Computed values

| Compound | Space group | Functional | Result |
|---|---|---|---|
| rhombohedral Cd3Zn4S7 (cadmium zinc sulfide) | R3m | PET-OMat-S (machine-learned potential) | isotropic shear modulus μ (Hill approximation) 24.52 GPa; modulus of elasticity (Hill average) 64.74 GPa; single-crystal elastic constant C11 95.50 GPa; single-crystal elastic constant C12 41.02 GPa; single-crystal elastic constant C13 38.10 GPa; single-crystal elastic constant C33 116.0 GPa |
| rhombohedral Hg4ZnSe2Te3 | R3m | GAM | isotropic shear modulus μ (Hill approximation) 11.26 GPa; modulus of elasticity (Hill average) 30.02 GPa; single-crystal elastic constant C11 45.08 GPa; single-crystal elastic constant C12 23.93 GPa; single-crystal elastic constant C13 18.76 GPa; single-crystal elastic constant C33 56.28 GPa |
| trigonal CaCd2As2 (calcium cadmium arsenide) | P-3m1 | PET-OMAD-S (machine-learned potential) | isotropic shear modulus μ (Hill approximation) 29.61 GPa; modulus of elasticity (Hill average) 75.07 GPa; single-crystal elastic constant C11 107.3 GPa; single-crystal elastic constant C12 41.61 GPa; single-crystal elastic constant C13 29.78 GPa; single-crystal elastic constant C33 76.89 GPa |
| orthorhombic LaYSe3 (lanthanum yttrium selenide) | Fdd2 | PET-OMAD-S (machine-learned potential) | isotropic shear modulus μ (Hill approximation) 15.00 GPa; modulus of elasticity (Hill average) 39.37 GPa; highest Gamma-point phonon wavenumber of the calculated cell 221.1 cm-1; mixing energy relative to La2Se3 and Y2Se3 in the Fddd structure 20.20 meV per atom; Poisson's ratio from the Hill-averaged bulk and shear moduli 0.313; aggregate compressional wave velocity V_P 3.329 km/s |